First-principles data

We ran r²SCAN on tetragonal SnHfO$_4$ (space group No. 115) (pressurized to 3 GPa) and found that its computed band gap is 2.64 eV.